DFT results

With DFT (r2SCAN), we obtain for MnFe3Al8 (No. 123) a shear modulus of 113.3 GPa and a Young's modulus of 271 GPa. Calculations on WCoNi2 (No. 59) with DFT (r2SCAN) yield a computed band gap of 0.0 eV. Calculations on a (211) slab of V3MnCo4 (No. 229) with r2SCAN+rVV10 yield a surface energy of 3.3 J/m². With BEEF-vdW, we obtain for PdPtZn2 (I4/mmm) a density of 12.10 g/cm³, an energy above competing phases of -7 meV/atom and a states at Fermi level of 0.21 per eV per atom.